Simulation summary

GLLB-SC run on zinc-blende gallium arsenide(110) slab, 8.2 Å slab finished: calculated bandgap = 1.97 eV; vs lab value: bulk GaAs (zincblende, F-43m): band gap 1.4 eV
PBE run on orthorhombic Ca2O6SSe in Pmn21 finished: density ρ = 3.242 g/cm^3, average nearest-neighbor distance = 1.787 Å, a-axis length = 8.465 Å, lattice constant b = 6.653 Å, c lattice constant = 5.224 Å, average distance d_avg from Se to the 3 nearest atoms = 1.734 Å
PBE run on B20 AlPt finished: a-axis length = 4.915 Å; vs lab value: a = 4.864 Å (FeSi type (B20))
PET-OMat-S (machine-learned potential) run on Bi3SbTe6, neutral Sb on the Te site (Sb_Te) (site 1 of 6) in a sheet, 20-atom simulation cell, with respect to the elemental phases finished: energy of formation = 0.99 eV
PBE run on cubic Cd3MgS4 in Pm-3m finished: calculated bandgap = 0.19 eV
SevenNet-l3i5 (machine-learned potential) run on monoclinic NOTa(100) slab in C2/m, 18.7 Å slab finished: surface energy per unit area = 0.95 J/m²
vdW-DF-C09 run on monoclinic HfPt2SSe5 in Cm, isolated sheet, 1 layer thick (remark: doubtful) finished: E_vac − E_VBM = 5.58 eV
optB88-vdW run on orthorhombic FeMoP(010) slab in Pnma, 7.3 Å slab (remark: doubtful) finished: calculated bandgap = 0.00 eV